We ran PBEsol ΔSCF on r²SCAN geometries on Li$_{\mathrm{Be}}$ in wurtzite beryllia (charge -1, atom: O with 3 Be at 1.58 Å and 1 Li at 1.81 Å, 1.8 Å from the defect) (remark: such values missed their lab check) and found that its core-level O 1s binding-energy shift (relative to the perfect crystal) is -1.46 eV.
When the H$_{\mathrm{i}}$-Be$_{\mathrm{Ga}}$ associate in beta-gallia (charge 0, on the Ga site with 4 O at 1.84 to 1.87 Å, atom: O with 1 H at 0.97 Å, 1 Be at 1.94 Å and 2 Ga at 2.08 Å, 1.0 Å from the defect) is calculated with r²SCAN ΔSCF (remark: such values missed their lab check), the core-level O 1s binding-energy shift (relative to the same site in the perfect crystal) is 1.67 eV, the core-level O 1s binding-energy shift (relative to the mean over O's sites in the perfect crystal) is 1.44 eV, the initial-state part of the O 1s shift (relative to the same site in the perfect crystal) is 1.14 eV and the final-state (screening) part of the O 1s shift (relative to the same site in the perfect crystal) is 0.53 eV.
We ran LAK ΔSCF on r²SCAN geometries on an O atom (neighbours Ga at 1.82 Å (which has 4 O), Zn at 1.87 Å (3 O), Zn at 1.90 Å (4 O); 2.38 Å from the defect) at an O vacancy holding two H (charge 0; as two H on metals; the missing O was bonded to 1 Ga and 3 Zn; nearest metals Zn at 1.7 Å, Zn at 2.0 Å, Ga at 2.3 Å, Zn at 2.9 Å and Ga at 3.2 Å) in a-InGaZnO (In:Ga:Zn = 1:3:2) (remark: not checked against measurements; a learned potential made the glass) and found that its core-level O 1s binding-energy shift (relative to its element's mean in the defect-free film) is -1.16 eV.
When an O atom (bonded to 2 In at 2.13 to 2.15 Å and 2 Hf at 2.18 to 2.25 Å; 2.3 Å from the defect's centre; 0.3 Å into the amorphous In2O3 from the interface) at an O vacancy (charge +2; 1.3 Å into the amorphous In2O3 from the interface) in a stack of amorphous HfO2 on amorphous In2O3 is calculated with r²SCAN ΔSCF on HSE06 geometries (remark: atoms' shifts narrowly missed their lab check; one small model of the interface; includes a wider rearrangement of the stack), the core-level O 1s binding-energy shift (relative to the same atom without the defect) is 0.52 eV.
When an O atom (bonded to C and Si) of intact adsorbed (3-aminopropyl)triethoxysilane on clean Ru(0001) (coverage 0.63 per nm²) is calculated with RPBE ΔSCF on r²SCAN+rVV10 geometries (remark: not checked against measurements; the hole is probably overscreened in this small cell; a charge-transfer final state, so the main line may lie higher), the core-level O 1s binding-energy shift (relative to O bonded to C and Si in gaseous APTES, after adding the adsorbate-free surface's work function) is 0.91 eV.
We ran r²SCAN ΔSCF on an O atom (of a hydroxyl; neighbours Zn at 2.01 Å (which has 4 O), Zn at 2.04 Å (4 O), Zn at 2.24 Å (5 O); H at 0.987 Å; 0.99 Å from the defect) at interstitial H (charge -1; as a hydroxyl; nearest metals Zn at 2.3 Å, Zn at 2.3 Å, Ga at 2.4 Å, Zn at 2.4 Å and Zn at 2.6 Å) in amorphous Ga-Zn-O with Ga:Zn = 1:5 (remark: a learned potential made the glass; it may ionize in a larger cell; metals trap two of the electrons, and in HSE06 such forms are almost never as stable as charge +1; without the cell's charged background, about 0.2 eV higher per unit of positive charge) and found that its core-level O 1s binding-energy shift (relative to its element's mean in the defect-free film) is 0.95 eV.
We ran r²SCAN ΔSCF on a hydroxyl's O at interstitial H (charge -1; with two electrons trapped on metals) in amorphous In-Ga-O with In:Ga = 2:1 (remark: a learned potential made the glass; without the cell's charged background, about 0.2 eV higher per unit of positive charge; most sites may ionize in a larger cell; some sites aren't minima in HSE06; some sites include a lasting rearrangement of the glass; most sites are probably less stable than at charge +1) and found that its core-level O 1s binding-energy shift (relative to its element's mean in the defect-free film, mean over the 4 sites where it's bonded to 1 In and 1 Ga) is 1.30 eV.
When an O atom (bonded to 4 Hf at 2.03 to 2.46 Å; 3.2 Å from the defect's centre; 4.5 Å into the amorphous HfO2 from the electrode's outer plane) at Cl on O's site (1.9 Å into the amorphous HfO2 from the electrode's outer plane) in a stack of a-HfO$_2$ between two Ti$_3$AlC(001) contacts is calculated with r²SCAN ΔSCF (remark: atoms' shifts narrowly missed their lab check; one small model of the interface; the stack's own moments are left out; the shift's zero is unsure by a few tenths of an eV), the core-level O 1s binding-energy shift (relative to the mean line 3 to 5.5 Å from the metal in the amorphous HfO2 without the defect) is -0.18 eV.
We ran r²SCAN ΔSCF on an O atom (neighbours Ga at 1.93 Å (which has 5 O), Zn at 2.08 Å (5 O), In at 2.18 Å (6 O), In at 2.34 Å (6 O)) in a-InGaZnO (In:Ga:Zn = 3:1:1) (defect-free, quenched sample 7) (remark: not checked against measurements; a learned potential made the glass) and found that its core-level O 1s binding-energy shift (relative to its element's mean in the defect-free film) is -0.61 eV.
When the H$_{\mathrm{i}}$-v$_{\mathrm{Hf}}$ associate in hafnium orthosilicate (space group I4$_1$/amd, No. 141) (charge -1, atom: O with 1 H at 0.98 Å, 1 Si at 1.64 Å and 1 Hf at 2.28 Å, 1.0 Å from the defect) is calculated with HSE06 ΔSCF on r²SCAN geometries (remark: such values missed their lab check), the core-level O 1s binding-energy shift (relative to the perfect crystal) is 1.27 eV.
When an O atom (neighbours Ga at 1.85 Å (which has 4 O), Ga at 1.94 Å (4 O), Ga at 2.05 Å (5 O); H at 2.25 Å; 2.25 Å from the defect) at interstitial H (charge -1; as H on metal; nearest metals Zn at 1.6 Å, Ga at 1.8 Å, Ga at 2.7 Å, Ga at 2.8 Å and Ga at 2.8 Å) in amorphous Ga-Zn-O with Ga:Zn = 5:1 is calculated with LAK ΔSCF on r²SCAN geometries (remark: not checked against measurements; a learned potential made the glass; usually not the lowest form at this charge; without the cell's charged background, about 0.2 eV higher per unit of positive charge), the core-level O 1s binding-energy shift (relative to its element's mean in the defect-free film) is -0.52 eV.
When the O atom (of those within 4 Å) whose 1s level changes most at an O vacancy holding one H (charge -1; with two electrons trapped on metals) in amorphous In-Ga-O with In:Ga = 1:5 is calculated with r²SCAN ΔSCF (remark: not checked against measurements; a learned potential made the glass; without the cell's charged background, about 0.2 eV higher per unit of positive charge; some sites may ionize in a larger cell; some sites aren't minima in HSE06; some sites include a lasting rearrangement of the glass; most sites are probably less stable than at charge +1), the core-level O 1s binding-energy shift (relative to its element's mean in the defect-free film, mean over 29 sites) is -0.41 eV, the core-level O 1s binding-energy shift (relative to its element's mean in the defect-free film, lowest of 29 sites) is -1.38 eV, the core-level O 1s binding-energy shift (relative to its element's mean in the defect-free film, highest of 29 sites) is 0.96 eV, the core-level O 1s binding-energy shift (relative to its element's mean in the defect-free film, mean over the 12 sites where it's bonded to 3 Ga) is -0.12 eV and the core-level O 1s binding-energy shift (relative to its element's mean in the defect-free film, mean over the 10 sites where it's bonded to 1 In and 2 Ga) is -0.60 eV.